First-principles data

[HSE12] Ti2PdS6 (P-1), sheet, 2 layers: ionisation energy = 6.41 eV
[HSE06] EuGeLi2S4 (#121), (100) facet, 16.2 Å thick film: ionisation energy = 5.94 eV
[HSE12s] Fr3IrF6 (Fm-3m), (110) surface, 6.8 Å film (remark: doubtful: the cells may differ in a second way, such as a distortion that only some of them made, so their differences needn't come from the stated change): ionisation energy = 4.73 eV
[PBEsol] RbMgCrBr6 (P312), (11-20) surface, 13.3 Å film: ionisation energy = 6.17 eV
[r2SCAN+D3(BJ)] Mg3H4Si2O9 (P31m), sheet, 2 layers (remark: doubtful): ionisation energy = 0.77 eV
[HSE06+D3(BJ)] InO3Sb (#148), 2D sheet, 1 ML: ionisation energy = 6.24 eV
[HISS] ordered In0.25Ga0.75Se (#8), 2D sheet, number of layers: 2 (remark: doubtful): ionisation energy = 6.46 eV
[PBEsol] Se2TbTl (#166), (11-20) facet, 6.2 Å thick film: ionisation energy = 4.07 eV
[HISS+SOC] RaSnF6 (R-3), (11-20) surface, 11.3 Å film: ionisation energy = 11.65 eV
[HISS] CaCO3 (P-1), (001) surface, 18.7 Å film: ionisation energy = 7.88 eV
[HLE16] CdMg2Se2Te (#36), (100) facet, 6.5 Å thick film: ionisation energy = 7.02 eV
[HISS] AlO3Si (#162), (10-10) facet, 12.3 Å thick film: ionisation energy = 7.20 eV